Simulation summary

With HSE06 on r²SCAN geometries, we obtain for a Zn atom (bonded to 4 O; 3.65 Å from the defect) at an O vacancy (charge +2; the missing O was bonded to 3 In; nearest metals In at 2.1 Å, In at 2.3 Å, In at 2.9 Å, Zn at 2.9 Å and Zn at 3.1 Å) in In-Zn-O in the amorphous phase (In:Zn at. ratio 1:5) (remark: such values missed their lab check; a learned potential made the glass; includes a lasting rearrangement of the glass; the sign means little, as η is near 1) a ⁶⁷Zn NQCC (C_Q) of 22.9 MHz.
With LAK on r²SCAN geometries, we obtain for a Zn atom (bonded to 4 O; 3.15 Å from the defect) at an O vacancy holding one H (charge +1; as H on metal; the missing O was bonded to 1 In, 1 Ga and 2 Zn; nearest metals Zn at 1.6 Å, In at 2.0 Å, Ga at 2.5 Å, Zn at 3.1 Å and Zn at 3.3 Å) in amorphous InGaZnO_x (In/Ga/Zn molar ratio 1/1/2) (remark: such values missed their lab check; a learned potential made the glass; includes a lasting rearrangement of the glass) a ⁶⁷Zn NQCC (C_Q) of -11.8 MHz.